Relaxed structures from a DFT study of the reaction N-AlH2(NMe3)* + NH3 → N-AlH(NH2)(NMe3)* + H2 (co-reactant's ligand exchange; following N-H* + AlH3(NMe3) → N-AlH2(NMe3)* + H2; the grafted Al is bonded to one N and two NH2 of the surface) on AlN(10-10), with one NH2 on each top Al and one H on each top N

They can include metastable forms, forms that only their symmetry keeps from distorting, and reference structures, such as a clean host or a free molecule. Many lattices were held, and may come from another functional. Learned potentials proposed many of the starting structures, and made any amorphous part.

A slab (49 Al, 3 C, 46 H and 61 N atoms), relaxed in r2SCAN+rVV10 with the first 72 atoms held:
159
Lattice="10.556 0 0 -4.6852 8.7729 0 0 0 30" pbc="T T F"
H 1.182 0.505 6
H 3.919 1.971 6
H 6.657 3.428 6
H -1.161 4.895 6
H 1.577 6.352 6
H 4.315 7.818 6
H 2.739 0.37 6.476
H 5.476 1.83 6.475
H 8.215 3.294 6.476
H 0.396 4.754 6.476
H 3.135 6.218 6.476
H 5.872 7.679 6.476
N 1.778 0.233 6.77
N 4.515 1.695 6.77
N 7.253 3.156 6.771
N -0.566 4.62 6.77
N 2.173 6.081 6.771
N 4.91 7.544 6.77
H 8.093 1.277 7.665
H 0.274 2.738 7.665
H 3.012 4.201 7.665
H 5.75 5.662 7.665
H -2.068 7.125 7.665
H 0.67 8.586 7.665
Al 1.391 0.721 8.49
Al 4.128 2.183 8.49
Al 6.866 3.645 8.49
Al -0.952 5.107 8.49
Al 1.786 6.569 8.49
Al 4.524 8.031 8.49
N 8.298 0.921 8.607
N 0.48 2.384 8.607
N 3.218 3.846 8.607
N 5.956 5.308 8.607
N -1.863 6.77 8.607
N 0.875 8.232 8.607
N 3.023 0.95 9.423
N 5.761 2.412 9.423
N -2.057 3.875 9.423
N 0.681 5.337 9.423
N 3.418 6.799 9.423
N -4.4 8.261 9.423
Al 6.633 0.752 9.457
Al 9.371 2.214 9.457
Al 1.553 3.676 9.457
Al 4.29 5.138 9.457
Al 7.028 6.6 9.457
Al -0.79 8.062 9.457
Al 0.003 0.001 11.213
N 6.924 0.212 11.232
Al 2.741 1.463 11.213
N -0.894 1.674 11.232
Al 5.479 2.925 11.213
N 1.843 3.136 11.232
Al -2.339 4.387 11.213
N 4.581 4.598 11.232
Al 0.398 5.849 11.213
N -3.237 6.06 11.232
Al 3.136 7.311 11.213
N -0.499 7.522 11.232
Al 5.278 0.001 12.131
N 1.648 0.213 12.116
Al 8.016 1.463 12.131
N 4.386 1.676 12.116
Al 0.198 2.925 12.131
N 7.124 3.138 12.116
Al 2.936 4.387 12.131
N -0.694 4.6 12.116
Al 5.673 5.849 12.131
N 2.043 6.062 12.116
Al -2.145 7.311 12.131
N 4.781 7.524 12.116
Al 1.372 0.733 13.907
N 8.294 0.945 13.917
Al 4.108 2.193 13.906
N 0.475 2.403 13.919
Al 6.844 3.654 13.907
N 3.215 3.865 13.917
Al -0.975 5.119 13.904
N 5.953 5.329 13.919
Al 1.766 6.579 13.904
N -1.869 6.792 13.917
Al 4.504 8.044 13.904
N 0.871 8.254 13.921
Al 6.652 0.729 14.818
N 3.021 0.943 14.811
Al 9.383 2.194 14.818
N 5.752 2.402 14.811
Al 1.565 3.658 14.811
N 8.489 3.867 14.804
Al 4.304 5.121 14.811
N 0.669 5.328 14.789
Al -3.513 6.582 14.818
N 3.416 6.795 14.79
Al -0.776 8.037 14.818
N -4.405 8.256 14.803
Al 10.535 0.023 16.577
N 6.934 0.219 16.606
Al 2.735 1.479 16.588
N 9.653 1.674 16.61
Al 5.464 2.938 16.588
N 1.853 3.132 16.602
Al -2.35 4.417 16.577
N 4.581 4.59 16.603
Al 0.416 5.875 16.578
N -3.232 6.069 16.61
Al 3.1 7.309 16.578
N -0.51 7.518 16.606
N 1.643 0.203 17.429
N 7.132 3.134 17.429
N -0.68 4.576 17.393
N 2.031 6.08 17.428
N 4.788 7.498 17.393
Al 8.014 1.455 17.544
N 4.412 1.624 17.464
Al 0.21 2.903 17.517
Al 2.907 4.441 17.458
Al 5.684 5.828 17.518
Al -2.138 7.309 17.544
Al 0.632 8.7 17.517
H 1.497 0.573 18.377
H 4.24 1.945 18.421
H 6.906 3.461 18.378
H -0.737 4.869 18.375
H 4.579 7.711 18.375
N 8.073 1.085 19.329
N 0.486 2.424 19.272
N 2.973 4.314 19.325
N 5.929 5.332 19.272
N -1.864 7.054 19.329
N 0.954 8.093 19.273
Al 1.926 6.271 19.41
H -0.191 1.748 19.617
H 6.867 5.519 19.617
H 6.202 0.041 19.732
H 8.26 0.176 19.741
H 2.46 3.525 19.714
H 3.914 4.305 19.714
H 0.533 5.429 19.729
H -1.211 6.394 19.741
H 3.4 6.96 19.732
H 0.042 8.027 19.731
H 0.461 3.208 19.921
H 5.291 5.788 19.922
H 8.255 1.808 20.013
H -2.566 7.304 20.014
N 1.812 6.466 21.814
H -0.126 5.679 21.898
H -0.042 7.449 21.912
H 3.574 7.591 21.905
H 2.083 8.546 21.891
H 1.894 4.379 21.967
H 3.47 5.194 21.986
C 2.438 5.252 22.336
C 0.428 6.536 22.284
C 2.551 7.639 22.28
H 2.43 5.241 23.438
H 0.382 6.538 23.385
H 2.563 7.692 23.38

A slab (49 Al, 3 C, 46 H and 61 N atoms), relaxed in r2SCAN+rVV10 with the first 72 atoms held:
159
Lattice="10.556 0 0 -4.6852 8.7729 0 0 0 30" pbc="T T F"
H 1.182 0.505 6
H 3.919 1.971 6
H 6.657 3.428 6
H -1.161 4.895 6
H 1.577 6.352 6
H 4.315 7.818 6
H 2.739 0.37 6.476
H 5.476 1.83 6.475
H 8.215 3.294 6.476
H 0.396 4.754 6.476
H 3.135 6.218 6.476
H 5.872 7.679 6.476
N 1.778 0.233 6.77
N 4.515 1.695 6.77
N 7.253 3.156 6.771
N -0.566 4.62 6.77
N 2.173 6.081 6.771
N 4.91 7.544 6.77
H 8.093 1.277 7.665
H 0.274 2.738 7.665
H 3.012 4.201 7.665
H 5.75 5.662 7.665
H -2.068 7.125 7.665
H 0.67 8.586 7.665
Al 1.391 0.721 8.49
Al 4.128 2.183 8.49
Al 6.866 3.645 8.49
Al -0.952 5.107 8.49
Al 1.786 6.569 8.49
Al 4.524 8.031 8.49
N 8.298 0.921 8.607
N 0.48 2.384 8.607
N 3.218 3.846 8.607
N 5.956 5.308 8.607
N -1.863 6.77 8.607
N 0.875 8.232 8.607
N 3.023 0.95 9.423
N 5.761 2.412 9.423
N -2.057 3.875 9.423
N 0.681 5.337 9.423
N 3.418 6.799 9.423
N -4.4 8.261 9.423
Al 6.633 0.752 9.457
Al 9.371 2.214 9.457
Al 1.553 3.676 9.457
Al 4.29 5.138 9.457
Al 7.028 6.6 9.457
Al -0.79 8.062 9.457
Al 0.003 0.001 11.213
N 6.924 0.212 11.232
Al 2.741 1.463 11.213
N -0.894 1.674 11.232
Al 5.479 2.925 11.213
N 1.843 3.136 11.232
Al -2.339 4.387 11.213
N 4.581 4.598 11.232
Al 0.398 5.849 11.213
N -3.237 6.06 11.232
Al 3.136 7.311 11.213
N -0.499 7.522 11.232
Al 5.278 0.001 12.131
N 1.648 0.213 12.116
Al 8.016 1.463 12.131
N 4.386 1.676 12.116
Al 0.198 2.925 12.131
N 7.124 3.138 12.116
Al 2.936 4.387 12.131
N -0.694 4.6 12.116
Al 5.673 5.849 12.131
N 2.043 6.062 12.116
Al -2.145 7.311 12.131
N 4.781 7.524 12.116
Al 1.373 0.733 13.907
N 8.295 0.946 13.917
Al 4.109 2.193 13.906
N 0.476 2.404 13.92
Al 6.844 3.655 13.907
N 3.215 3.866 13.917
Al -0.974 5.119 13.904
N 5.953 5.329 13.92
Al 1.766 6.579 13.904
N -1.869 6.793 13.917
Al 4.504 8.045 13.904
N 0.871 8.255 13.921
Al 6.653 0.73 14.818
N 3.021 0.943 14.812
Al -1.172 2.195 14.819
N 5.752 2.402 14.812
Al 1.566 3.659 14.812
N -2.067 3.868 14.804
Al 4.304 5.122 14.812
N 0.67 5.328 14.791
Al -3.512 6.583 14.818
N 3.416 6.795 14.79
Al -0.775 8.037 14.819
N -4.405 8.257 14.804
Al 10.536 0.024 16.577
N 6.936 0.22 16.607
Al 2.736 1.48 16.589
N 9.654 1.676 16.61
Al 5.465 2.939 16.588
N 1.854 3.134 16.604
Al -2.349 4.418 16.577
N 4.581 4.591 16.604
Al 0.418 5.876 16.58
N -3.23 6.07 16.61
Al 3.101 7.31 16.579
N -0.508 7.519 16.607
N 1.644 0.204 17.43
N 7.133 3.135 17.429
N -0.679 4.577 17.395
N 2.033 6.082 17.432
N 4.789 7.499 17.394
Al 8.015 1.457 17.544
N 4.413 1.625 17.464
Al 0.211 2.904 17.518
Al 2.908 4.442 17.463
Al 5.686 5.829 17.518
Al -2.136 7.31 17.544
Al 0.633 8.702 17.518
H 1.498 0.573 18.378
H 4.241 1.946 18.421
H 6.907 3.462 18.378
H -0.741 4.87 18.377
H 4.579 7.711 18.376
N 8.075 1.089 19.33
N 0.488 2.425 19.273
N 2.976 4.32 19.331
N 5.931 5.335 19.273
N -1.861 7.054 19.329
N 0.958 8.098 19.275
Al 1.932 6.277 19.416
H -0.189 1.749 19.617
H 6.871 5.52 19.616
H 6.206 0.047 19.732
H 8.261 0.18 19.743
H 2.461 3.534 19.723
H 3.917 4.308 19.721
H 0.541 5.437 19.747
H -1.205 6.397 19.741
H 3.403 6.966 19.745
H 0.047 8.031 19.734
H 0.465 3.207 19.923
H 5.295 5.79 19.924
H 8.257 1.813 20.013
H -2.562 7.304 20.014
N 1.815 6.498 21.842
H -0.11 5.683 21.924
H -0.054 7.453 21.897
H 3.561 7.65 21.928
H 2.055 8.583 21.915
H 1.921 4.413 22.027
H 3.486 5.248 22.023
C 0.427 6.557 22.296
C 2.537 7.683 22.303
C 2.455 5.298 22.379
H 0.367 6.584 23.396
H 2.552 7.737 23.404
H 2.456 5.304 23.482

A slab (49 Al, 3 C, 46 H and 61 N atoms), relaxed in r2SCAN+rVV10 with the first 72 atoms held:
159
Lattice="10.556 0 0 -4.6852 8.7729 0 0 0 30" pbc="T T F"
H 1.182 0.505 6
H 3.919 1.971 6
H 6.657 3.428 6
H -1.161 4.895 6
H 1.577 6.352 6
H 4.315 7.818 6
H 2.739 0.37 6.476
H 5.476 1.83 6.475
H 8.215 3.294 6.476
H 0.396 4.754 6.476
H 3.135 6.218 6.476
H 5.872 7.679 6.476
N 1.778 0.233 6.77
N 4.515 1.695 6.77
N 7.253 3.156 6.771
N -0.566 4.62 6.77
N 2.173 6.081 6.771
N 4.91 7.544 6.77
H 8.093 1.277 7.665
H 0.274 2.738 7.665
H 3.012 4.201 7.665
H 5.75 5.662 7.665
H -2.068 7.125 7.665
H 0.67 8.586 7.665
Al 1.391 0.721 8.49
Al 4.128 2.183 8.49
Al 6.866 3.645 8.49
Al -0.952 5.107 8.49
Al 1.786 6.569 8.49
Al 4.524 8.031 8.49
N 8.298 0.921 8.607
N 0.48 2.384 8.607
N 3.218 3.846 8.607
N 5.956 5.308 8.607
N -1.863 6.77 8.607
N 0.875 8.232 8.607
N 3.023 0.95 9.423
N 5.761 2.412 9.423
N -2.057 3.875 9.423
N 0.681 5.337 9.423
N 3.418 6.799 9.423
N -4.4 8.261 9.423
Al 6.633 0.752 9.457
Al 9.371 2.214 9.457
Al 1.553 3.676 9.457
Al 4.29 5.138 9.457
Al 7.028 6.6 9.457
Al -0.79 8.062 9.457
Al 0.003 0.001 11.213
N 6.924 0.212 11.232
Al 2.741 1.463 11.213
N -0.894 1.674 11.232
Al 5.479 2.925 11.213
N 1.843 3.136 11.232
Al -2.339 4.387 11.213
N 4.581 4.598 11.232
Al 0.398 5.849 11.213
N -3.237 6.06 11.232
Al 3.136 7.311 11.213
N -0.499 7.522 11.232
Al 5.278 0.001 12.131
N 1.648 0.213 12.116
Al 8.016 1.463 12.131
N 4.386 1.676 12.116
Al 0.198 2.925 12.131
N 7.124 3.138 12.116
Al 2.936 4.387 12.131
N -0.694 4.6 12.116
Al 5.673 5.849 12.131
N 2.043 6.062 12.116
Al -2.145 7.311 12.131
N 4.781 7.524 12.116
Al 1.373 0.733 13.907
N 8.295 0.946 13.917
Al 4.109 2.193 13.906
N 0.475 2.404 13.92
Al 6.844 3.655 13.907
N 3.215 3.866 13.917
Al -0.974 5.119 13.904
N 5.953 5.329 13.919
Al 1.766 6.579 13.904
N -1.869 6.793 13.917
Al 4.504 8.045 13.904
N 0.871 8.254 13.921
Al 6.652 0.73 14.818
N 3.021 0.943 14.812
Al -1.172 2.194 14.818
N 5.752 2.402 14.812
Al 1.566 3.658 14.812
N 8.489 3.868 14.804
Al 4.304 5.122 14.812
N 0.669 5.328 14.79
Al -3.512 6.582 14.818
N 3.416 6.795 14.79
Al -0.776 8.037 14.818
N -4.404 8.257 14.803
Al 10.536 0.024 16.577
N 6.935 0.22 16.606
Al 2.736 1.479 16.589
N 9.654 1.675 16.61
Al 5.465 2.938 16.588
N 1.854 3.133 16.604
Al -2.349 4.418 16.577
N 4.581 4.59 16.603
Al 0.417 5.876 16.579
N -3.231 6.07 16.61
Al 3.1 7.31 16.579
N -0.508 7.519 16.607
N 1.644 0.203 17.43
N 7.132 3.135 17.429
N -0.679 4.577 17.394
N 2.032 6.081 17.43
N 4.789 7.498 17.393
Al 8.015 1.456 17.544
N 4.412 1.625 17.464
Al 0.21 2.904 17.518
Al 2.908 4.441 17.461
Al 5.685 5.829 17.518
Al -2.137 7.309 17.545
Al 0.633 8.701 17.518
H 1.498 0.573 18.378
H 4.241 1.946 18.421
H 6.907 3.462 18.378
H -0.741 4.87 18.376
H 4.58 7.712 18.375
N 8.076 1.087 19.329
N 0.488 2.426 19.273
N 2.977 4.319 19.328
N 5.93 5.336 19.273
N -1.86 7.052 19.329
N 0.959 8.096 19.274
Al 1.933 6.275 19.412
H -0.189 1.75 19.618
H 6.869 5.521 19.616
H 6.206 0.044 19.732
H 8.261 0.177 19.742
H 2.462 3.533 19.721
H 3.918 4.309 19.718
H 0.543 5.436 19.745
H -1.203 6.396 19.741
H 3.404 6.965 19.737
H 0.047 8.028 19.733
H 0.465 3.209 19.922
H 5.294 5.792 19.923
H 8.259 1.809 20.013
H -2.559 7.303 20.015
N 1.83 6.493 21.839
H -0.104 5.7 21.922
H -0.028 7.469 21.91
H 3.587 7.625 21.923
H 2.092 8.575 21.903
H 1.919 4.407 22.018
H 3.491 5.229 22.018
C 0.444 6.565 22.299
C 2.563 7.671 22.297
C 2.46 5.287 22.374
H 0.388 6.583 23.399
H 2.577 7.731 23.397
H 2.459 5.289 23.476

A slab (49 Al, 3 C, 46 H and 61 N atoms), relaxed in r2SCAN+rVV10 with the first 72 atoms held:
159
Lattice="10.556 0 0 -4.6852 8.7729 0 0 0 30" pbc="T T F"
H 1.182 0.505 6
H 3.92 1.971 6
H 6.657 3.428 6
H -1.161 4.895 6
H 1.577 6.352 6
H 4.315 7.818 6
H 2.739 0.37 6.476
H 5.476 1.83 6.475
H 8.215 3.294 6.476
H 0.396 4.754 6.476
H 3.135 6.218 6.476
H 5.872 7.679 6.476
N 1.778 0.233 6.77
N 4.515 1.695 6.77
N 7.253 3.156 6.77
N -0.566 4.62 6.77
N 2.173 6.081 6.771
N 4.91 7.544 6.77
H 8.093 1.277 7.665
H 0.274 2.738 7.665
H 3.012 4.201 7.665
H 5.75 5.662 7.665
H -2.068 7.125 7.665
H 0.67 8.586 7.665
Al 1.391 0.721 8.49
Al 4.128 2.183 8.49
Al 6.866 3.645 8.49
Al -0.952 5.107 8.49
Al 1.786 6.569 8.49
Al 4.524 8.031 8.49
N 8.298 0.921 8.608
N 0.48 2.384 8.607
N 3.218 3.846 8.607
N 5.956 5.308 8.607
N -1.863 6.77 8.607
N 0.875 8.232 8.607
N 3.023 0.95 9.423
N 5.761 2.412 9.423
N -2.057 3.875 9.423
N 0.681 5.337 9.423
N 3.418 6.799 9.423
N -4.4 8.261 9.423
Al 6.633 0.752 9.457
Al 9.371 2.214 9.457
Al 1.553 3.676 9.457
Al 4.29 5.138 9.457
Al 7.028 6.6 9.457
Al -0.79 8.062 9.457
Al 0.003 0.001 11.213
N 6.924 0.212 11.232
Al 2.741 1.463 11.213
N -0.894 1.674 11.232
Al 5.479 2.925 11.213
N 1.844 3.136 11.232
Al -2.339 4.387 11.213
N 4.581 4.598 11.232
Al 0.398 5.849 11.213
N -3.237 6.06 11.232
Al 3.136 7.311 11.213
N -0.499 7.522 11.232
Al 5.278 0.001 12.131
N 1.648 0.214 12.116
Al 8.016 1.463 12.131
N 4.386 1.676 12.116
Al 0.198 2.925 12.131
N 7.124 3.138 12.116
Al 2.936 4.387 12.131
N -0.694 4.6 12.116
Al 5.673 5.849 12.131
N 2.043 6.062 12.116
Al -2.145 7.311 12.131
N 4.781 7.524 12.116
Al 1.368 0.733 13.904
N 8.296 0.943 13.92
Al 4.109 2.192 13.904
N 0.474 2.406 13.917
Al 6.847 3.658 13.904
N 3.214 3.868 13.921
Al -0.97 5.119 13.907
N 5.952 5.332 13.917
Al 1.766 6.579 13.906
N -1.867 6.79 13.919
Al 4.501 8.041 13.907
N 0.872 8.252 13.917
Al 6.647 0.735 14.811
N 3.012 0.941 14.79
Al -1.169 2.196 14.819
N 5.759 2.409 14.789
Al 1.567 3.651 14.818
N -2.062 3.87 14.804
Al 4.31 5.116 14.818
N 0.679 5.329 14.812
Al -3.515 6.581 14.819
N 3.41 6.788 14.812
Al -0.777 8.045 14.811
N 6.146 8.254 14.804
Al -0.007 0.031 16.577
N 6.924 0.203 16.603
Al 2.759 1.489 16.579
N -0.888 1.683 16.611
Al 5.443 2.923 16.578
N 1.834 3.132 16.606
Al 8.194 4.41 16.577
N 4.593 4.606 16.606
Al 0.393 5.865 16.588
N 7.311 6.061 16.61
Al 3.122 7.324 16.588
N -0.489 7.518 16.603
N 1.664 0.19 17.393
N 4.375 1.693 17.427
N 7.131 3.112 17.392
N -0.698 4.59 17.43
N 4.79 7.522 17.43
Al 5.25 0.054 17.458
Al 8.028 1.443 17.518
Al 0.206 2.923 17.545
Al 2.976 4.314 17.517
Al 5.672 5.843 17.543
N 2.07 6.01 17.464
Al -2.132 7.29 17.517
H 1.606 0.483 18.375
H 6.92 3.323 18.374
H -0.845 4.96 18.378
H 1.898 6.33 18.421
H 4.564 7.848 18.378
N 8.269 0.952 19.275
N 0.483 2.666 19.329
N 3.302 3.707 19.272
N 5.73 5.475 19.329
N -1.856 6.811 19.272
N 0.632 8.701 19.325
Al 4.274 1.886 19.41
H 9.206 1.139 19.621
H -2.535 6.137 19.617
H 2.881 1.045 19.73
H 1.138 2.008 19.74
H 5.749 2.576 19.724
H 2.39 3.642 19.732
H 3.865 4.429 19.728
H 5.923 4.567 19.741
H 0.118 7.913 19.715
H 1.573 8.689 19.715
H 7.628 1.409 19.921
H -1.878 7.594 19.922
H -0.217 2.916 20.016
H 5.907 6.199 20.012
N 4.179 2.087 21.813
H 2.264 1.248 21.919
H 2.299 3.019 21.893
H 5.913 3.258 21.881
H 4.397 4.176 21.874
H 4.319 0.004 21.998
H 5.872 0.864 21.989
C 4.841 0.898 22.348
C 2.795 2.128 22.285
C 4.891 3.283 22.264
H 2.75 2.154 23.385
H 4.912 3.342 23.363
H 4.843 0.904 23.45

A slab (49 Al, 3 C, 46 H and 61 N atoms), relaxed in r2SCAN+rVV10 with the first 72 atoms held:
159
Lattice="10.556 0 0 -4.6852 8.7729 0 0 0 32.5" pbc="T T F"
H 1.182 0.505 6
H 3.919 1.971 6
H 6.657 3.428 6
H -1.161 4.895 6
H 1.577 6.352 6
H 4.315 7.818 6
H 2.739 0.37 6.476
H 5.476 1.83 6.475
H 8.215 3.294 6.476
H 0.396 4.754 6.476
H 3.135 6.218 6.476
H 5.872 7.679 6.476
N 1.778 0.233 6.77
N 4.515 1.695 6.77
N 7.253 3.156 6.771
N -0.566 4.62 6.77
N 2.173 6.081 6.771
N 4.91 7.544 6.77
H 8.093 1.277 7.665
H 0.274 2.738 7.665
H 3.012 4.201 7.665
H 5.75 5.662 7.665
H -2.068 7.125 7.665
H 0.67 8.586 7.665
Al 1.391 0.721 8.49
Al 4.128 2.183 8.49
Al 6.866 3.645 8.49
Al -0.952 5.107 8.49
Al 1.786 6.569 8.49
Al 4.524 8.031 8.49
N 8.298 0.921 8.607
N 0.48 2.384 8.607
N 3.218 3.846 8.607
N 5.956 5.308 8.607
N -1.863 6.77 8.607
N 0.875 8.232 8.607
N 3.023 0.95 9.423
N 5.761 2.412 9.423
N -2.057 3.875 9.423
N 0.681 5.337 9.423
N 3.418 6.799 9.423
N -4.4 8.261 9.423
Al 6.633 0.752 9.457
Al 9.371 2.214 9.457
Al 1.553 3.676 9.457
Al 4.29 5.138 9.457
Al 7.028 6.6 9.457
Al -0.79 8.062 9.457
Al 0.003 0.001 11.213
N 6.924 0.212 11.232
Al 2.741 1.463 11.213
N -0.894 1.674 11.232
Al 5.479 2.925 11.213
N 1.843 3.136 11.232
Al -2.339 4.387 11.213
N 4.581 4.598 11.232
Al 0.398 5.849 11.213
N -3.237 6.06 11.232
Al 3.136 7.311 11.213
N -0.499 7.522 11.232
Al 5.278 0.001 12.131
N 1.648 0.213 12.116
Al 8.016 1.463 12.131
N 4.386 1.676 12.116
Al 0.198 2.925 12.131
N 7.124 3.138 12.116
Al 2.936 4.387 12.131
N -0.694 4.6 12.116
Al 5.673 5.849 12.131
N 2.043 6.062 12.116
Al -2.145 7.311 12.131
N 4.781 7.524 12.116
Al 1.373 0.732 13.907
N 8.295 0.945 13.917
Al 4.109 2.193 13.906
N 0.476 2.403 13.919
Al 6.844 3.654 13.907
N 3.215 3.865 13.917
Al -0.974 5.119 13.904
N 5.953 5.329 13.919
Al 1.767 6.579 13.904
N -1.869 6.792 13.917
Al 4.505 8.044 13.904
N 0.871 8.254 13.921
Al 6.653 0.729 14.819
N 3.022 0.942 14.812
Al -1.172 2.194 14.819
N 5.752 2.401 14.812
Al 1.566 3.658 14.812
N 8.489 3.867 14.804
Al 4.304 5.121 14.812
N 0.67 5.328 14.791
Al -3.512 6.582 14.819
N 3.416 6.795 14.79
Al -0.775 8.037 14.818
N -4.404 8.256 14.804
Al 10.537 0.023 16.577
N 6.936 0.218 16.607
Al 2.736 1.479 16.588
N 9.654 1.674 16.611
Al 5.465 2.937 16.588
N 1.853 3.132 16.603
Al -2.349 4.417 16.578
N 4.582 4.589 16.603
Al 0.417 5.874 16.58
N -3.23 6.069 16.611
Al 3.101 7.308 16.579
N -0.508 7.517 16.607
N 1.644 0.203 17.43
N 7.133 3.134 17.43
N -0.679 4.576 17.395
N 2.033 6.079 17.429
N 4.79 7.497 17.394
Al 8.015 1.455 17.544
N 4.413 1.623 17.464
Al 0.21 2.903 17.519
Al 2.908 4.44 17.459
Al 5.686 5.827 17.519
Al -2.136 7.309 17.545
Al 0.633 8.7 17.518
H 1.498 0.573 18.378
H 4.241 1.945 18.421
H 6.907 3.461 18.378
H -0.74 4.869 18.377
H 4.579 7.707 18.376
N 8.073 1.088 19.331
N 0.487 2.424 19.274
N 2.98 4.312 19.326
N 5.932 5.333 19.274
N -1.862 7.052 19.33
N 0.96 8.093 19.274
Al 1.933 6.273 19.412
H -0.189 1.749 19.621
H 6.869 5.525 19.618
H 6.208 0.042 19.731
H 8.264 0.179 19.743
H 2.466 3.526 19.718
H 3.921 4.301 19.714
H 0.542 5.431 19.735
H -1.206 6.396 19.742
H 3.406 6.963 19.728
H 0.048 8.028 19.733
H 0.468 3.207 19.924
H 5.292 5.785 19.923
H 8.258 1.812 20.013
H -2.557 7.312 20.017
N 1.828 6.478 21.816
H -0.111 5.694 21.896
H -0.025 7.464 21.891
H 3.591 7.602 21.907
H 2.101 8.56 21.888
H 1.903 4.391 21.996
H 3.482 5.203 21.996
C 0.442 6.555 22.276
C 2.567 7.652 22.279
C 2.451 5.267 22.35
H 0.387 6.57 23.376
H 2.58 7.708 23.379
H 2.45 5.271 23.452

A slab (49 Al, 3 C, 49 H and 62 N atoms), relaxed in r2SCAN+rVV10 with the first 72 atoms held:
163
Lattice="10.556 0 0 -4.6852 8.7729 0 0 0 32.5" pbc="T T F"
H 1.182 0.505 6
H 3.92 1.971 6
H 6.657 3.428 6
H -1.161 4.895 6
H 1.577 6.352 6
H 4.315 7.818 6
H 2.739 0.37 6.476
H 5.476 1.83 6.475
H 8.215 3.294 6.476
H 0.396 4.754 6.476
H 3.135 6.218 6.476
H 5.872 7.679 6.476
N 1.778 0.233 6.77
N 4.515 1.695 6.77
N 7.253 3.156 6.77
N -0.566 4.62 6.77
N 2.173 6.081 6.771
N 4.91 7.544 6.77
H 8.093 1.277 7.665
H 0.274 2.738 7.665
H 3.012 4.201 7.665
H 5.75 5.662 7.665
H -2.068 7.125 7.665
H 0.67 8.586 7.665
Al 1.391 0.721 8.49
Al 4.128 2.183 8.49
Al 6.866 3.645 8.49
Al -0.952 5.107 8.49
Al 1.786 6.569 8.49
Al 4.524 8.031 8.49
N 8.298 0.921 8.608
N 0.48 2.384 8.607
N 3.218 3.846 8.607
N 5.956 5.308 8.607
N -1.863 6.77 8.607
N 0.875 8.232 8.607
N 3.023 0.95 9.423
N 5.761 2.412 9.423
N -2.057 3.875 9.423
N 0.681 5.337 9.423
N 3.418 6.799 9.423
N -4.4 8.261 9.423
Al 6.633 0.752 9.457
Al 9.371 2.214 9.457
Al 1.553 3.676 9.457
Al 4.29 5.138 9.457
Al 7.028 6.6 9.457
Al -0.79 8.062 9.457
Al 0.003 0.001 11.213
N 6.924 0.212 11.232
Al 2.741 1.463 11.213
N -0.894 1.674 11.232
Al 5.479 2.925 11.213
N 1.844 3.136 11.232
Al -2.339 4.387 11.213
N 4.581 4.598 11.232
Al 0.398 5.849 11.213
N -3.237 6.06 11.232
Al 3.136 7.311 11.213
N -0.499 7.522 11.232
Al 5.278 0.001 12.131
N 1.648 0.214 12.116
Al 8.016 1.463 12.131
N 4.386 1.676 12.116
Al 0.198 2.925 12.131
N 7.124 3.138 12.116
Al 2.936 4.387 12.131
N -0.694 4.6 12.116
Al 5.673 5.849 12.131
N 2.043 6.062 12.116
Al -2.145 7.311 12.131
N 4.781 7.524 12.116
Al 1.371 0.732 13.907
N 8.294 0.946 13.919
Al 4.109 2.194 13.907
N 0.474 2.403 13.919
Al 6.846 3.655 13.908
N 3.214 3.867 13.918
Al -0.974 5.119 13.905
N 5.955 5.329 13.917
Al 1.766 6.579 13.905
N -1.868 6.792 13.917
Al 4.504 8.045 13.904
N 0.872 8.255 13.92
Al 6.651 0.73 14.821
N 3.02 0.943 14.81
Al -1.172 2.193 14.823
N 5.753 2.403 14.812
Al 1.564 3.656 14.81
N -2.064 3.867 14.808
Al 4.308 5.122 14.81
N 0.67 5.328 14.796
Al -3.512 6.581 14.82
N 3.416 6.796 14.794
Al -0.776 8.039 14.816
N -4.406 8.256 14.807
Al 10.538 0.022 16.582
N 6.93 0.22 16.611
Al 2.73 1.476 16.588
N 9.656 1.675 16.615
Al 5.472 2.939 16.59
N 1.847 3.13 16.599
Al -2.35 4.416 16.582
N 4.591 4.594 16.597
Al 0.413 5.88 16.581
N -3.231 6.068 16.607
Al 3.1 7.317 16.577
N -0.506 7.522 16.601
N 1.647 0.195 17.437
N 7.137 3.13 17.439
Al 2.923 4.42 17.444
N -0.677 4.586 17.414
N 2.04 6.07 17.428
N 4.781 7.5 17.409
N 4.405 1.635 17.458
Al 0.209 2.906 17.529
Al 5.689 5.829 17.529
Al -2.132 7.3 17.549
Al 0.618 8.712 17.524
Al 8.017 1.452 17.555
H 1.486 0.576 18.38
H 4.231 1.956 18.415
H 6.907 3.481 18.38
H -0.809 4.866 18.391
H 4.616 7.745 18.391
N 8.124 1.074 19.334
N 0.485 2.409 19.273
N 3.008 4.306 19.294
N 5.967 5.336 19.269
N -1.884 6.929 19.306
N 0.981 8.103 19.261
Al 1.96 6.267 19.352
H -0.234 1.773 19.613
H 6.902 5.598 19.587
H 6.301 0.011 19.687
H 2.473 3.566 19.736
H 3.932 4.315 19.718
H -1.11 6.434 19.734
H 8.292 0.183 19.788
H 0.142 8.064 19.842
H 8.176 1.807 20.029
H 0.535 3.161 19.956
H 0.692 5.52 20.05
H 5.323 5.704 19.964
H 3.281 6.929 20.046
H -2.355 7.444 20.04
H 2.891 1.477 20.439
H 4.662 1.666 20.6
C 3.72 1.57 21.15
H 3.57 2.504 21.725
N 3.765 0.404 22.013
H -0.342 5.379 21.996
H -0.896 6.9 22.044
H 1.676 0.245 22.103
H 5.836 0.486 22.304
H -1.882 5.663 22.438
N -0.931 6.007 22.535
C 2.53 0.321 22.783
C 4.919 0.469 22.9
H 2.379 1.213 23.418
H -2.131 8.212 23.427
H 4.903 1.372 23.537
H 0.253 8.359 23.542
